First-principles data

formula; symmetry; case; measured; method; remark; result
La2Cu3Al; P63/mmc, hexagonal; -; -; vdW-DF2; -; density of states within about 0.4 eV of the Fermi energy 0.525 states/eV per atom
pyrite-type GeN2; Pa-3; -; -; HSE06; -; calculated energy band gap 3.9 eV
Ta3NbV; C2/m, monoclinic; -; -; HSE06; -; density of states within about 0.4 eV of the Fermi energy 1.067 states/eV per atom
ScBi2AlO6; P21/c, monoclinic; -; -; r2SCAN; without LO-TO splitting; highest-frequency Γ mode without LO–TO splitting 671 1/cm
Y2Co3Ge; P63/mmc; (10-10) surface, 9.0 Å film; -; PBEsol+DMFT; -; "maximum PM-phase persistent d-shell moment 0.761 μB; max. instantaneous d moment 1.524 μB; effective mass enhancement 1.797"
SnSSe; P63mc; Sb substituting for S, 1 in 8; -; r2SCAN+D3(BJ); -; "unit-cell parameter a 3.761 angstrom; length of lattice vector c 12.29 angstrom; average bond length at the dopant site (3 nearest neighbors) 2.902 angstrom; volumetric strain based on volume per atom 2.116 %"
Pt2Au; I4/mmm, tetragonal; (100) surface plane, thickness t = 8.4 Å; -; PBEsol; -; E_vac − EF 5.3 eV
Ag4CuS2; R-3m, rhombohedral; (0001) surface plane, thickness t = 14.2 Å; -; r2SCAN; doubtful: the average over energy may be far from the value at the Fermi level itself, and can even change the other way; density of states within about 0.2 eV of the Fermi energy 0.408 states/eV per atom
AgGaO2; Pna21; -; -; r2SCAN+rVV10; doubtful: it includes the strain energy of another functional's geometry; formation energy -1.4 eV/atom
In5Te6; C2/m, monoclinic; neutral vacancy on the tellurium sublattice (site 1 of 2), indium-rich, 33 atoms/cell; -; r2SCAN; -; formation enthalpy 1.0 eV
CaAuAgIn; F-43m, cubic; -; -; r2SCAN; -; density of states within about 0.4 eV of the Fermi energy 0.373 states/eV per atom
Ti4Ga2CN; P-3m1, trigonal; lead atom occupying a titanium lattice site (next to 3 C), 1 out of 16; -; SevenNet-0 (machine-learned potential); -; substitution energy 4.3 eV
CuAu-ordered CuInS2; P-4m2; Pd substituting for In, 1 in 8; -; LDA; doubtful: it includes the strain energy of another functional's geometry; substitution energy 1.8 eV
Sn4Sb3Te; Cmmm, orthorhombic; -; -; LDA; -; density of states within about 0.4 eV of the Fermi energy 0.496 states/eV per atom
BaCuZnAl; R3m, rhombohedral; neutral zinc antisite on the copper site, 32-atom supercell; -; optB88-vdW; -; density of states within about 0.4 eV of the Fermi energy 0.570 states/eV per atom
Sr2CdO3; Immm, orthorhombic; (001) surface plane, thickness t = 10.4 Å; -; sX-LDA; -; calculated lowest direct bandgap 2.083 eV
Ta3W; -; (110)-oriented film, ~9 Å thick, outermost W replaced by Re; -; PBEsol; -; density of states within about 0.2 eV of the Fermi energy 0.934 states/eV per atom
Ta2Nb5; R-3m, rhombohedral; -; -; r2SCAN; -; density of states within about 0.2 eV of the Fermi energy 1.354 states/eV per atom
Cd4ZnTe5; Cm, monoclinic; neutral vacancy on the cadmium sublattice (site 4 of 4), 30-atom supercell; Cd0.8Zn0.2Te (alloy, F-43m): optical gap = 1.57 eV (300 K, transmission cut-on energy, optical transmission); vdW-DF; -; "calculated largest gap near EF 0.985 eV; calculated occupied-unoccupied gap 0.000 eV"
Ba3LaTe4; Cmmm; -; -; r2SCAN; -; density of states within about 0.4 eV of the Fermi energy 0.414 states/eV per atom
Pt2AgB; P21/m, monoclinic; -; -; PBEsol; doubtful: it relaxed to a cell whose proportions differ from the given one's by over 8%; Debye temperature ΘD from the average sound velocity 272.7 K
CaAu3Zn3; P63/m, hexagonal; -; -; PET-OMat-S (machine-learned potential); -; formation energy -0.4 eV/atom
BaSn2Te3; P-1, triclinic; (010) surface plane, thickness t = 20.9 Å; -; LDA; -; E_vac − E_CBM 4.8 eV
ScCo2BSi; I4mm, tetragonal; (100) surface plane, thickness t = 5.4 Å; -; PBEsol; -; surface energy σ 2.8 J/m^2